Simulation summary

Formula, Space group, System, Theory, Remark, Net moment [μB/atom], experimental value
Np₂Pt₂In, P4/mbm, "(100) surface plane, 7.6 Å thick film", r2SCAN+SOC, -, 1.61, -
CrIr5, -, "(10-10) film, about 12 Å thick ({11-20} on the underlying hexagonal axes), with Ni for the outermost Ir", DFT (PBEsol), -, 0.10, -
Sc₂Mn₂CSi₂, I4/mmm, "(100) surface plane, 7.5 Å thick film", r2SCAN+rVV10, -, 0.82, -
Sc3As2S, -, "(10-10) film, about 10 Å thick ({211} on the underlying cubic axes), with Er for the outermost Sc", DFT (PBEsol), -, 0.30, -
Co₃Ni₂, R3̄m, -, DFT (PBEsol), -, 1.22, "Co0.6Ni0.4 (alloy, Fm-3m): saturation moment per atom = 1.33 μB"
MnCo₃Ga₂, P4/mmm, -, DFT (PBEsol), -, 0.72, -
Y2FeIrGa4, Amm2, -, r2SCAN meta-GGA, not the ground state, 0.34, -
V₂FeS₄, C2/m, -, TM, -, 0.39, -